Simulation summary

When TaPtSi (Pnma) is calculated with DFT-PBEsol, the volume per atom is 14.9 Å^3/atom.
We ran DD-r2SCANH on Zn substituting for Al (site 2 of 2) in Sc3In3Al2N8 (P3m1) (1 in 4) and found that its calculated largest energy gap near the Fermi level is 2.279 eV, its calculated electronic gap between occupied and empty levels is 0.000 eV, its total magnetic moment per cell is 1 μ_B and its maximum local spin moment is 0.174 μ_B.